* InTe₃ (#63), (041) face: r2SCAN+rVV10 surface energy 0.28 J/m2
* Ag₂CdSiTe₂S₂ (#5): G0W0 with spin-orbit coupling calculated band gap 1.69 eV
* Ag₂Au₅ (#15): r2SCAN net moment 0.00 μB/atom
* KLiTe (#129): r2SCAN density 3.20 g/cm³, energy above competing phases -57 meV/atom, cohesive energy 2.83 eV/atom
* Cu2ZnGeTe3S (Cm): HSE06 energy of formation -0.35 eV/atom
* Tl₂SiS₃ (#2): G0W0@r2SCAN (with r2SCAN's spin-orbit coupling added) calculated least direct gap by G0W0 with spin-orbit coupling 3.09 eV, calculated excess of the least direct gap over the band gap by G0W0 with spin-orbit coupling 0.10 eV
* LiInO2 (R-3m): r2SCAN net moment 0.00 μB/atom
* Pt₂Te₃ (#166): r2SCAN shear modulus 29 GPa, Young's modulus 72 GPa
* Mg₄ZrTi₅O₁₆ (#1): r2SCAN calculated band gap 3.34 eV
* Sn₂(BF₄)F₃ (#62): r2SCAN+rVV10 net moment 0.00 μB/atom
* monoclinic FeNbO4 (P2/c): HSE06 net moment 0.00 μB/atom
* ordered Hg₀.₅Cd₀.₅Te (#115), (001) face: r2SCAN (remark: may be polar) surface energy 0.92 J/m2
* Dy₂MgZrO₆ (#14), neutral O-site vacancy, O-rich limit: r2SCAN defect formation energy 7.05 eV
* D03 Ta3W (Fm-3m), interstitial O: r2SCAN binding energy of one added O atom 3.46 eV, volume that one added O atom takes up 7.1 Å³, change of the cell's net moment with one O atom added 0.00 μB
* LiMg₆GaO₈ (#123), (100) face: r2SCAN surface energy 0.97 J/m2
* spinel cadmium aluminate (#227): r2SCAN volume 10.5 Å³/atom
* NiGaCrO₄ (#91): r2SCAN net moment 0.00 μB/atom
* Au₂TiAl (#225), (331) face: PBEsol surface energy 1.41 J/m2
* D022 tantalum trialuminide (#139), (112) face: r2SCAN surface energy 1.80 J/m2
* ErInO₃ (#185): r2SCAN+rVV10 (remark: 4f moments left out) net moment 0.00 μB/atom
* Sr₇AgSn₈F₄₈ (#139): r2SCAN0 energy of formation -3.24 eV/atom
* Cu₂ZrSn (#194), (101̄1) face: r2SCAN work function 4.09 eV
* CrSn₁₅O₃₂ (#69): B3LYP (remark: the magnetic order is undecided) largest atomic moment 1.75 μB, magnetisation 0.04 T
* MnFe₄B₂P (#140): r2SCAN density 7.05 g/cm³, energy above competing phases 38 meV/atom, cohesive energy 5.03 eV/atom, states at Fermi level 0.58 per eV per atom